Cs<sub>2</sub>RbTl<sub>3</sub>Cl<sub>6</sub> [#12] was studied in r2SCAN+rVV10, where its per-atom electron population of the occupied Tl(6p) states equals 0.7, its per-atom electron population of the occupied Cl(3p) states equals 5.6 and its DOS-weighted average of E − E<sub>VBM</sub> over occupied Cl 3p states equals -1.40 eV.
Ru<sub>2</sub>TiSn [#123] was studied in DFT (r2SCAN), where its per-atom electron population of the occupied Ru(4d) states equals 7.5, its centre of gravity of the occupied Ru 4d states with respect to the Fermi energy equals -2.98 eV, its per-atom electron population of the occupied Ti(3d) states equals 2.7, its centre of gravity of the occupied Ti 3d states with respect to the Fermi energy equals -2.96 eV, its per-atom electron population of the occupied Sn(5s) states equals 1.2 and its centre of gravity of the occupied Sn 5s states with respect to the Fermi energy equals -9.34 eV.